Computed values

According to HISS, V3Co in Pm-3n (+1% biaxial strain in the (110) plane) has a calculated band-gap energy of 0.00 eV.
At the DFT-r2SCAN level, hexagonal Ta2Nb2VN5 in P-6m2 (-3% biaxial strain in the (0001) plane) shows a calculated band-gap energy of 0.00 eV.
At the DFT-HSE06 level, InAlNSb in Pmc21 shows a calculated band-gap energy of 0.00 eV.
At the HLE16 level, Lu2C2N4O in C2/c (-1.5% biaxial strain in the (001) plane, other dimensions held) shows a calculated band-gap energy of 4.38 eV.
According to DFT-HSE06, rhombohedral BiFeO3 in R3c (+5.4% shear strain between [0001] and [11-20]) has a calculated band-gap energy of 3.51 eV.
At the DFT-HSE06 level, cubic NaSrZrBiO6 in F-43m shows a calculated band-gap energy of 3.22 eV.
At the DFT-HSE06 level, monoclinic BaAl4O7 in C2/c (+3.6% uniaxial strain along [001]) shows a calculated band-gap energy of 5.59 eV.
At the DFT-PBEsol level, orthorhombic In5GaP4Sb2 in Pmm2 (on the lattice of In5GaAs4Sb2) shows a calculated band-gap energy of 0.00 eV.
At the HISS level, orthorhombic C4H12Sn in Pnma shows a calculated band-gap energy of 6.80 eV.
At the HSE03 level, orthorhombic Mn5Ni6Al in Immm shows a calculated band-gap energy of 0.00 eV.
According to DFT-HSE06, MgCd4Zn3S8 in P3m1 (+1.6% uniaxial strain along [0001], other dimensions held) has a calculated band-gap energy of 2.30 eV.
At the WC level, CoFePtNi in P4mm shows a calculated band-gap energy of 0.00 eV.